Calculated properties

Calculations on CuIrO4 [Cmmm, no. 65] with r²SCAN-L yield a magnetic moment per atom of 0.19 Bohr magnetons per atom.
Calculations on PtZrO4 [I41md, no. 109] with MACE-MPA-0 (machine-learned potential) yield an incompressibility of 191 GPa.
Calculations on Al5InAs4P2 [P3m1, no. 156] (at 6 GPa) with WC yield a computed energy band gap of 1.36 eV.
With r2SCAN meta-GGA, we obtain for Sn4CoPd2 [C2/m, no. 12] (+1.5% biaxial strain in the (001) plane) a lattice constant a of 13.37 Å, a unit-cell parameter b of 3.735 Å, a unit-cell parameter c of 6.432 Å, a crystal density of 8.743 g/cc, an average nearest-neighbor distance of 2.606 Å and a shortest Pd–neighbor distance in the first coordination shell of 2.710 Å.